manganese silicide (Mn₅Si₂) (P4₁2₁2, #92) / r2SCAN / rms displacement of Mn along c at 298 K 0.077 Å / rms thermal displacement of Mn atoms normal to the c axis at 298 K 0.071 Å / rms displacement of Si along c at 298 K 0.074 Å / rms thermal displacement of Si atoms normal to the c axis at 298 K 0.081 Å